Calculated properties

HSE12 gives a neutral Sb interstitial in Ti2SbS [R3m] (52-atom cell) an electronic DOS in a window of about ±0.4 eV centered on the Fermi energy of 0.509 states/eV per atom.
HSE predicts that AuInSn [P6$_3$mc, #186] has an electronic DOS in a window of about ±0.4 eV centered on the Fermi energy of 0.347 states/eV per atom.
mBEEF gives Hf replacing Pd in Pd$_2$In$_3$ [P$\bar{3}$m1, #164] (substitution level 1/12) an electronic DOS in a window of about ±0.4 eV centered on the Fermi energy of 0.327 states/eV per atom.
GGA-PBEsol predicts that Ti$_3$Cu [Pm$\bar{3}$n, #223] has an electronic DOS in a window of about ±0.4 eV centered on the Fermi energy of 1.209 states/eV per atom.
MGGAC gives C substituting for N (site 2 of 2) in BaCaN4 [C2] (1 in 16) an electronic DOS in a window of about ±0.4 eV centered on the Fermi energy of 0.436 states/eV per atom.
HSE predicts that the neutral Ba vacancy (12-fold site) in Ba$_3$Nb$_2$S$_7$ [I4/mmm, #139] (supercell of 24 atoms) (remark: doubtful: the average over energy may be far from the value at the Fermi level itself, and can even change the other way) has an electronic DOS in a window of about ±0.4 eV centered on the Fermi energy of 0.207 states/eV per atom.
HISS predicts that Ag replacing Ta in A15 Ta$_3$Sn (substitution level 1/24) has an electronic DOS in a window of about ±0.4 eV centered on the Fermi energy of 0.557 states/eV per atom.
HISS+SOC predicts that a neutral In antisite on the Sc site (12-fold site) in Sc$_3$InO$_2$ [Pmmn, #59] (supercell of 24 atoms) has an electronic DOS in a window of about ±0.4 eV centered on the Fermi energy of 0.183 states/eV per atom.
LDA gives Cd$_3$Sn$_4$HgTe$_8$ [C2/m, #12] an electronic DOS in a window of about ±0.4 eV centered on the Fermi energy of 0.327 states/eV per atom.
r2SCAN+D3(BJ) predicts that Sr6NbO8 [I4/mmm] has an electronic DOS in a window of about ±0.4 eV centered on the Fermi energy of 0.429 states/eV per atom.
r²SCAN gives the neutral C vacancy (next to 2 Hf, 1 Nb and 3 Ta) in HfTa$_4$Nb$_2$C$_7$ [C2/m, #12] (supercell of 28 atoms) an electronic DOS in a window of about ±0.4 eV centered on the Fermi energy of 0.319 states/eV per atom.
r2SCAN-L gives PtAu15 [P-6m2] an electronic DOS in a window of about ±0.4 eV centered on the Fermi energy of 0.308 states/eV per atom.